DFT results

## TiNi$_{6}$Cu (space group P4/mmm)
DFT-r2SCAN results
magnitude of C$_{Q}$(Cu): 2.38 MHz
Cu NQR frequency ν$_{NQR}$ (highest line): 1.19 MHz